Simulation summary

Compound  Space group  Case  Functional  Remark  Result
AlH3Cl* + CoCl* → AlH2Cl* + CoHCl* on CoAl(110) (Al/Co termination)  -  -  harmonic transition-state theory on r²SCAN+rVV10//rev-vdW-DF2  the same calculation in rev-vdW-DF2 missed its lab check on barriers; the energy of spin polarization is rev-vdW-DF2's; the program warned about an electronic state; the slab's lower magnetic state isn't used  log10(k_f/s⁻¹) at 200 °C, per site at unit coverages -2.1; log10(k_f/s⁻¹) at 300 °C, per site at unit coverages 0.5; log10(k_f/s⁻¹) at 400 °C, per site at unit coverages 2.4; common logarithm of the rate constant of the back reaction in s⁻¹ per site, at 300 °C and unit coverages -6.0
amorphous InGaZnO4 with a low mass density of 4.75 g cm⁻³  -  O vacancy (charge +1; the missing O was bonded to 1 In and 2 Ga; nearest metals In at 1.7 Å, Ga at 1.8 Å, Ga at 2.3 Å, Ga at 3.2 Å and Ga at 3.6 Å)  HSE06 on r²SCAN geometries  not checked against measurements; a learned potential made the glass; this form is never the stable one in HSE06  overall ESR hyperfine broadening from In, Ga and H nuclei (standard deviation σ) 195.2 mT; rms EPR linewidth ΔB_rms (whole pattern, In, Ga and H hyperfine structure, top-contributing nucleus left out) 56.4 mT; spin participation ratio (as a fraction of a cell of about 170 atoms) 0.046
gas-phase dissociation InMeBr2 → InBr2 + CH3  -  -  r²SCAN-D4//ωB97X-D3(BJ)  not checked against measurements  bond strength (BDE, 0 K) 2.33 eV
Au2HfAl  #225  r²SCAN geometry  r2SCAN  the lattice has imaginary phonons at 295 K in one or more functionals  specific Sharvin conductance, (001) plane 0.521 ×10¹⁵ S/m²; specific Sharvin conductance, (110) plane 0.549 ×10¹⁵ S/m²; specific Sharvin conductance, (111) plane 0.584 ×10¹⁵ S/m²